Calculated properties

NbIrCo4 intermetallic (space group F-43m) by HSE06 -> theoretical energy band gap 0.00 eV
ordered Sn0.25Si0.25Ge0.5 (space group P-4m2), (001) plane strained biaxially by -0.75% by PBE0 -> theoretical lowest direct band-gap energy E_dir 1.439 eV
ScIr2CuB2 (scandium iridium copper boride) (space group Cmmm) by r²SCAN+D3(BJ)-ATM -> volume per atom 12.3 Å3/atom
ordered Si0.5Sn0.5 (space group Pnnm) by revPBE0 -> theoretical lowest direct band-gap energy E_dir 1.540 eV
Pb4CdTe5 (lead cadmium telluride) (space group I4/m) by PBEsol -> B_0 46 GPa
pyrite-type magnesium peroxide, (001) plane strained biaxially by -2% by r2SCAN -> density ρ 3.421 g/cm3, mean NN distance 1.674 Å, minimum first-shell coordination distance d_min of Mg 2.038 Å, longest Mg–X distance (X = first-shell neighbor) 2.082 Å, out-of-plane strain normal to (001) 1.252 % [measured: unstrained MgO2 (Pa-3): density = 3.3 g/cm³]
YTi2N3 (space group P-3m1), on the lattice of YHf2N3 by HISS -> density of states within about 0.2 eV of the Fermi energy 0.305 states/eV per atom
MgFe2O3 (magnesium iron oxide) (space group C2/m) by optPBE-vdW (remark: not the ground state) -> magnetic moment per atom 0.00 Bohr magnetons per atom
Ca2NaOSb (space group P4/mmm) by PBEsol -> volume per atom 20.8 Å3/atom
Zr2InN (zirconium indium nitride) (space group P63/mmc) by r2SCAN -> volume per atom 17.5 Å3/atom
AgEuFSe (space group P4/nmm), +3% uniaxial deformation along [110], cell otherwise fixed by HSE06 -> minimum optical phonon frequency ω_min at the Γ point (imaginary modes negative) 40.35 1/cm
La3FeBi (space group R3m), +2% biaxial strain in the (0001) plane by LDA -> volume per atom 27.9 Å3/atom
GePbS6Se2Zr2 (space group Cm), under 6 GPa by PBEsol0 -> theoretical energy band gap 1.43 eV
Ti2VSi6 (titanium vanadium silicide) (space group C222) by LAK (remark: doubtful: it includes the strain energy of another functional's geometry) -> enthalpy of formation -0.39 eV per atom
Zn5S3Se2 (space group I-4m2) by r2SCAN (remark: without LO-TO splitting) -> highest Γ-point phonon frequency 325 1/cm
TaVNi6 (space group Cmmm) by r2SCAN -> volume per atom 11.5 Å3/atom